## Cu2HgGeTe2SSe in Cm, uniaxially strained by +2.4% along [001]
GGA-PBEsol results
near-Fermi-level density of states (DOS, window half-width ≈ 0.2 eV): 0.107 states/eV per atom
strain energy: 2.895 meV/atom
σ (uniaxial, tension positive): 1.590 GPa

## SrLaAg2P2 in P-3m1
r²SCAN results
near-Fermi-level density of states (DOS, window half-width ≈ 0.2 eV): 0.341 states/eV per atom
directionally averaged bare plasma frequency: 2.497 eV
ħω_p,ab: 2.903 eV
free-carrier plasma energy in the c direction: 1.362 eV
(ρλ)_avg over directions: 31.48 10⁻¹⁶ Ω m²
ρλ perpendicular to the c-axis: 23.91 10⁻¹⁶ Ω m²

## Ta2NiIrPt2Zn2 in C222
LDA results
near-Fermi-level density of states (DOS, window half-width ≈ 0.2 eV): 0.596 states/eV per atom

## delafossite CuScO2 in R-3m
r²SCAN results
near-Fermi-level density of states (DOS, window half-width ≈ 0.2 eV): 0.732 states/eV per atom
mean Fermi velocity ⟨vF⟩: 2.067 10⁵ m/s
spin polarization ratio near the Fermi energy: -63.75 %
largest on-site spin moment: 0.796 Bohr magnetons

## Lu2Ga in I4/mmm, on the lattice of Y2Ga
GGA-PBEsol results
near-Fermi-level density of states (DOS, window half-width ≈ 0.2 eV): 0.793 states/eV per atom
mean Fermi velocity ⟨vF⟩: 3.359 10⁵ m/s
directionally averaged bare plasma frequency: 3.528 eV
ħω_p,ab: 3.974 eV
free-carrier plasma energy in the c direction: 2.399 eV
(ρλ)_avg over directions: 18.05 10⁻¹⁶ Ω m²

## Ta2TiWSi4 in Pmm2
r²SCAN+SOC results
near-Fermi-level density of states (DOS, window half-width ≈ 0.2 eV): 0.398 states/eV per atom

## Au3CuAg2 in C2/m, +3% uniaxial strain along [010]
MGGAC results
near-Fermi-level density of states (DOS, window half-width ≈ 0.2 eV): 0.264 states/eV per atom

## BaCuSn3 in I4mm
LDA results
near-Fermi-level density of states (DOS, window half-width ≈ 0.2 eV): 0.289 states/eV per atom

## ZrSeTe in P6_3mc
r²SCAN results
near-Fermi-level density of states (DOS, window half-width ≈ 0.2 eV): 0.141 states/eV per atom

## Hf2Ti2Al3 in P6/mmm
GGA-PBEsol results
near-Fermi-level density of states (DOS, window half-width ≈ 0.2 eV): 0.542 states/eV per atom
isotropic shear modulus μ (Hill approximation): 87.07 GPa
VRH Young's modulus: 209.7 GPa
c11: 267.2 GPa
c12: 45.41 GPa
c13: 54.94 GPa

## CoGe in Pnma, -3% biaxial strain in the (010) plane
LDA results
near-Fermi-level density of states (DOS, window half-width ≈ 0.2 eV): 0.828 states/eV per atom

## Ti2Ge in P4/nmm
WC results
near-Fermi-level density of states (DOS, window half-width ≈ 0.2 eV): 0.910 states/eV per atom

## SnVSe2Te2 in P3m1
LDA+SOC results
near-Fermi-level density of states (DOS, window half-width ≈ 0.2 eV): 0.632 states/eV per atom
largest on-site spin moment: 0.720 Bohr magnetons
maximum absolute site-resolved orbital moment m_orb: 0.010 Bohr magnetons

## LiO8 in F222
MS0 results
near-Fermi-level density of states (DOS, window half-width ≈ 0.2 eV): 0.309 states/eV per atom

## YAg3P in P4mm, on the lattice of YPt3P
mBEEF results
near-Fermi-level density of states (DOS, window half-width ≈ 0.2 eV): 0.311 states/eV per atom

## LaZn5P in P4/mmm, cell parameters taken from LaPd5P
r²SCAN+SOC results
near-Fermi-level density of states (DOS, window half-width ≈ 0.2 eV): 0.518 states/eV per atom

## ZnGe2 in Fm-3m
HSE results
remark: doubtful: the k-mesh, or the interpolation on it, may be too coarse
near-Fermi-level density of states (DOS, window half-width ≈ 0.2 eV): 0.093 states/eV per atom

## InSn in P4/mmm
HSE results
near-Fermi-level density of states (DOS, window half-width ≈ 0.2 eV): 0.439 states/eV per atom
mean Fermi velocity ⟨vF⟩: 12.18 10⁵ m/s

## CdSe in Fm-3m
r²SCAN+D3(BJ) results
near-Fermi-level density of states (DOS, window half-width ≈ 0.2 eV): 0.171 states/eV per atom
mean Fermi velocity ⟨vF⟩: 3.193 10⁵ m/s

## Ta2SiP in P4mm, cell parameters taken from W2SiP
HSE12s results
near-Fermi-level density of states (DOS, window half-width ≈ 0.2 eV): 0.350 states/eV per atom
mean Fermi velocity ⟨vF⟩: 5.301 10⁵ m/s

## BaAuGe3 in I4mm, cell parameters taken from BaIrGe3
MS-B86bl results
near-Fermi-level density of states (DOS, window half-width ≈ 0.2 eV): 0.211 states/eV per atom

## Sr2PtCu in R3m, on the lattice of Sr2NiCu
HSE results
near-Fermi-level density of states (DOS, window half-width ≈ 0.2 eV): 0.668 states/eV per atom
mean Fermi velocity ⟨vF⟩: 4.481 10⁵ m/s

## rutile-type IrO2, (110)-plane biaxial strain: -3.6%, cell clamped out of plane
LAK results
near-Fermi-level density of states (DOS, window half-width ≈ 0.2 eV): 0.433 states/eV per atom

## Ni3In2Bi in P-6m2
HISS results
remark: doubtful
near-Fermi-level density of states (DOS, window half-width ≈ 0.2 eV): 0.212 states/eV per atom

## ZrHf3CN3 in Amm2
r²SCAN results
near-Fermi-level density of states (DOS, window half-width ≈ 0.2 eV): 0.254 states/eV per atom

## AuGa in P21/m
r²SCAN results
near-Fermi-level density of states (DOS, window half-width ≈ 0.2 eV): 0.252 states/eV per atom
mean Fermi velocity ⟨vF⟩: 10.11 10⁵ m/s

## HfNb in P21/m
AM05 results
near-Fermi-level density of states (DOS, window half-width ≈ 0.2 eV): 1.341 states/eV per atom
mean Fermi velocity ⟨vF⟩: 2.991 10⁵ m/s

## Zr2WTa3 in R-3m
HSE results
near-Fermi-level density of states (DOS, window half-width ≈ 0.2 eV): 1.077 states/eV per atom
isotropic shear modulus μ (Hill approximation): 46.85 GPa
VRH Young's modulus: 129.0 GPa
c11: 234.5 GPa
c12: 138.1 GPa
c13: 132.3 GPa

## Hf2TiC3 in I4/mmm
r²SCAN+rVV10 results
near-Fermi-level density of states (DOS, window half-width ≈ 0.2 eV): 0.122 states/eV per atom

## HfFe5 in F-43m
HSE results
near-Fermi-level density of states (DOS, window half-width ≈ 0.2 eV): 0.190 states/eV per atom
spin polarization ratio near the Fermi energy: 33.49 %
largest on-site spin moment: 3.165 Bohr magnetons

## BaLaTe2 in P4/mmm
optB86b-vdW results
near-Fermi-level density of states (DOS, window half-width ≈ 0.2 eV): 0.520 states/eV per atom
mean Fermi velocity ⟨vF⟩: 5.203 10⁵ m/s

## HfIr2Cu in P4/mmm
TPSS results
near-Fermi-level density of states (DOS, window half-width ≈ 0.2 eV): 0.815 states/eV per atom
mean Fermi velocity ⟨vF⟩: 3.070 10⁵ m/s